First-principles data

Within HSE06@PBE, a two-dimensional crystal of monoclinic Pt1 S1 Se3 Sn1 in No. 12 (1-layer-thick film) is found to have a calculated minimum direct band gap of 1.798 eV.

The (110) surface plane of orthorhombic Co1 Ni1 Ru2 in No. 47 (8.4-Å-thick slab) was studied in DFT-PBEsol, where its average DOS within approximately ±0.2 eV of the Fermi level equals 1.382 states/eV per atom, its spin polarisation of the electronic states near the Fermi level equals -7.26 % and its maximum local spin moment equals 1.198 μB.